formula & symmetry & functional & calculated density [g/cc] & energy relative to the most stable decomposition products [meV atom⁻¹] & cohesive energy [eV atom⁻¹] & density of states at the Fermi energy [per eV per atom] \\
\hline
SrRhAl & P213 & r2SCAN & 4.94 & 214 & 4.17 & 0.48 \\